| compound | space group | system | theory | remark | result |
|---|---|---|---|---|---|
| bare non-crystalline Al2O3 | - | C atom (in C2H6Ga; bonded to 3 H and Ga; one of 2 alike) of reacted GaMe3 (split into C2H6Ga (on O) and CH3 (on Al)), surface coverage 0.90 nm⁻² | r²SCAN ΔSCF on r²SCAN+rVV10 geometries | its lab check passed, but had no case like this; one small patch, and a learned potential made the glass; other products may be lower | C 1s core-level binding energy (CLBE, from the surface's pre-adsorption vacuum level, aligned to one measured peak) 289.21 eV |
| tetragonal MoSi2(110)/β-Si3N4(0001) coincidence interface with Ti substituting for Si | - | substituting for Si 0.3 Å from the interface plane, one solute atom per 0.53 nm², matched at 3:1 surface cells, rotated by 29.9°, Si3N4 strained by 3.1% and 2.8% | r2SCAN | not checked against measurements; an idealized interface, with no sites tried inside the Si3N4 | energy of the segregated solute minus that of the solute on a substitutional site in bulk MoSi2 -1.36 eV |
| α-quartz GeO2 | P3121 | Hf dopant on a Ge site, charge +1, spin 1/2, about C1 symmetry, nucleus: Hf with 4 O at 1.90 to 2.11 Å, part of the defect, 2.11 Å from the atom with the most spin | DD-PBE0 on HSE06 geometries | - | ∫(ρ↑ − ρ↓) dV over the atom's Voronoi cell -0.017 electrons |
| inward diffusion of N at the Ni/Si-terminated NiSi(010) surface | - | axes b < a < c, the most weakly bound atom of an adsorbed layer of 10.4 N atoms/nm² (6 per cell), with the others left on the surface, from its most stable site on the surface to that up to 2.15 Å deep | BEEF-vdW on rescaled rev-vdW-DF2 geometries | not checked against measurements; a lower route may have been missed; the saddle leads to a state with a displaced host atom | overall activation barrier E_a (not ZPE-corrected) 1.47 eV |
| H interstitial near the 4H-SiC(11-20)/nitrided SiO2 interface | - | 3.7 Å from interface 1 inside 4H-SiC, 1 C + 1 Si bonds in charge state +1, 3 Si bonds in charge state -1 | HSE06 | one site in one model; a metastable level; this method missed its lab check | ε(+1/0) − E_VBM, 4H-SiC 2.49 eV; thermodynamic charge-transition level ε(+1/0) below the conduction-band minimum of 4H-SiC 0.65 eV; trap energy E_T − E_V for the +1/0 transition, with respect to the a-SiO2 valence band 5.02 eV; E_C − E_t (+1/0, a-SiO2) 2.45 eV; ε(0/-1) − E_VBM, 4H-SiC 1.26 eV; thermodynamic charge-transition level ε(0/-1) below the conduction-band minimum of 4H-SiC 1.88 eV |
| Ir(111) (clean) | - | band of the Mo-Cl stretch of Cl bonded to Mo (one mode per cell) at the reacting site after the step MoOCl4 → MoOCl3* + Cl*, simulation cell of 1.0 nm² | r²SCAN+rVV10 | not checked against measurements; the product may have lower forms | I_IR per cell (E ⊥ surface) 24 km/mol |
| substitutional Rh at the Si site 3.0 Å below the Co/Si-terminated CoSi(100) surface | - | - | RPBE on rescaled rev-vdW-DF2 geometries | the same calculation in rev-vdW-DF2 missed its lab check on pure metals | segregation energy ΔE_seg referenced to a like site 4.4 Å beneath the surface (negative values favour this site) -0.07 eV |
| baddeleyite (ZrO2) | - | Y–N complex (Y_Zr–N_O), charge +3, spin 1/2, on the O site with 3 Zr at a mean 2.09 Å, about C1 symmetry, nucleus: Zr with 6 O at 2.07 to 2.20 Å and 1 N at 2.42 Å, 2.42 Å from the atom with the most spin | r²SCAN on HSE06 geometries | the isotropic part is numerically unsure by about 3 MHz; the isotropic part lacks core polarization; in a test radical the isotropic part was over 25% off the all-electron value | ⁹¹Zr isotropic hyperfine coupling constant 7.62 MHz |
| ZB GaAs | - | H–As complex (H_i–As_Ga), charge 0, spin 1/2, about C3v symmetry, nucleus: H with 1 As at 1.56 Å, part of the defect, 2.83 Å from the atom with the most spin | DD-PBE0 on HSE06 geometries | this charge is never the stable one | isotropic ¹H HFCC a_iso -1.14 MHz; electron–nuclear dipolar coupling A_dip of ¹H (A∥ = A_iso + 2A_dip) 0.62 MHz; ∫(ρ↑ − ρ↓) dV over the atom's Voronoi cell 0.008 electrons |
| Ge dangling bond (backed by three O) with P in place of the Ge near the interface of GeO2 on Ge(001) | - | d_int = 3.6 Å (in a-GeO2, from interface #2) | HSE06 | one site in one model; a nearby site is lower; a lower state of another sort isn't counted; not checked against measurements | passivation reaction energy (negative if exothermic) exchanging atoms with black P and Ge (Fermi level at mid-gap of Ge) -1.65 eV |
| amorphous gallium zinc oxide with an atomic Ga:Zn ratio of 1:1 | - | O atom (neighbours Ga at 1.91 Å (which has 4 O), Ga at 1.92 Å (4 O), Ga at 1.98 Å (4 O); 2.19 Å from the defect) at an O vacancy (charge +2; the missing O was bonded to 3 Ga; nearest metals Ga at 1.8 Å, Ga at 1.8 Å, Ga at 2.3 Å, Zn at 3.3 Å and Zn at 3.4 Å) | LAK on r²SCAN geometries | such values missed their lab check; a learned potential made the glass; includes a lasting rearrangement of the glass | ¹⁷O QCC (C_Q) 5.62 MHz; electric field gradient asymmetry parameter 0.52 |
| InF3 surface with (01-12) orientation | - | reaction In(tfac)2* + F* + Htfac(g) → In(tfac)3* + HF(g) (tfac = trifluoroacetylacetonate) at a top In atom (originally bonded to 6 F), cell area 1.17 nm² | HSE06-D3(BJ)//r²SCAN+rVV10 | not checked against measurements; a state may be metastable; crowded by its periodic images | reaction energy of the ligand's uptake 1.04 eV |